Simulation summary

Q: What does PBEsol give for Sr2InO3F (P4/nmm, #129)?
A: The formation energy is -2.59 eV per atom.

Task: estimate the LDA result for SrSn2N2 (R-3m, #166) (remark: doubtful: it relaxed to a cell whose proportions differ from the given one's by over 8%).
Answer: formation energy -0.63 eV per atom